Computed values

Nb₄RuRhAl₆ in P3̄m1, No. 164 was studied in hybrid DFT (HSE06), where its formation enthalpy equals -0.65 eV atom⁻¹.
Within DFT (r2SCAN), a Ca-for-Y substitution (Ca_Y) (17-fold site) in Y₃Ag₃Ga₈ in C2/m, No. 12 (1 in 6) is found to have a lattice constant a of 13.57 angstrom, a b lattice parameter of 9.560 angstrom, a c-axis length of 4.283 angstrom, an average bond length at the dopant site (17 nearest neighbors) of 3.268 angstrom and a relative variation of the volume per atom of 0.274 %.